compound  case  functional  remark  result
dissociation step *Al(CH2CHCH2)(CH3) → *Al(CH2CHCH2) + *CH3 on the (110) facet of RhAl terminated by both Al and Rh  -  RPBE//rev-vdW-DF2  -  activation energy (E_a) relative to the adsorbed reactant state 0.79 eV
interstitial hydrogen close to the interface between pseudomorphic Al0.25Ga0.75N and GaN(0001)  0.1 Å into the Al0.25Ga0.75N from interface 2, the N face, (000-1), of GaN against Al0.25Ga0.75N, bonded to 1 Ga + 1 N at charge +1, bonded to 1 Al + 2 Ga at charge -1  HSE06  one site in one model  net spin magnetic moment in charge state 0 1 μB; IAO charge of the H atom, charge state 0 0.05 e; largest atomic Hirshfeld spin population, on H, charge state 0 0.35 μB
N2H4* decomposition to 2 NH2* on the (110) surface of molybdenum already carrying 1.7 cyclopentadienyl (Cp) groups per square nanometer  1.75 nm² cell  rev-vdW-DF2  this method missed its lab check on clean surfaces' barriers; the clean surface's cell may differ in width  ΔE_TS relative to the clean surface (gas-phase reference for both) 0.25 eV
Ge–Si bond cleavage in GeH(SiH3)(OH)-SiH3 (a cluster model of SiGe) by HF in aqueous solution  3 further explicit waters, etchant at 1 mol/L, associative path  PBE0-D3(BJ)/SMD//B3LYP-D4  this method missed its lab check; ωB97M-V's barriers for Ge and SiGe are far above those from measured etch rates  effective activation Gibbs energy at 25 °C (maximum rise above the lowest preceding minimum, reactants included) 154.8 kJ mol⁻¹; log10(k_Eyring/s⁻¹) per bond at 25 °C with 1 mol/L etchant -14.3
oxygen vacancy in amorphous mixed In–Zn oxide, metal ratio In:Zn = 5:1  174-atom sample no. 6  HISS + transition-state theory with r2SCAN prefactors  a learned potential made the glass; not checked against measurements; the highest saddle's energy is only estimated  log10 of the defect diffusion coefficient in cm²/s for charge state +2 at 100 °C -20.0; log10 of the defect diffusion coefficient in cm²/s for charge state +2 at 200 °C -16.0; log10 of the defect diffusion coefficient in cm²/s for charge state +2 at 300 °C -13.4; log10 of the defect diffusion coefficient in cm²/s for charge state +2 at 400 °C -11.6
As dangling bond (back-bonded to two Ga and one In) with added H near the Al2O3/In0.5Ga0.5As(110) interface  0.6 Å into the In0.5Ga0.5As from interface 1, the upper (110) face of In0.5Ga0.5As against Al2O3  HISS  one site in one model; the defect moves or rebonds away from this site; a lower structure may be missing; not checked against measurements  final-minus-initial energy of the passivation reaction, exchanging atoms with molecular H2, at E_F = E_v + E_g/2 of In0.5Ga0.5As 0.37 eV
the reaction Al(Me-amd)(CH3)* → Al(Me-amd)* + CH3* on Al-terminated θ-CuAl2(001)  Me-amd: N,N'-dimethylacetamidinate  optB88-vdW//rev-vdW-DF2  this method puts whole depositions too far uphill  reaction energy relative to isolated adsorbed species, without coadsorbate interactions 0.41 eV
single Cu adatom on Ir(111) covered by one pseudomorphic Rh layer  -  r2SCAN+rVV10  not checked against measurements; the program warned about an electronic state; the added element's arrangement is assumed  minimum activation energy for surface diffusion by hopping 0.128 eV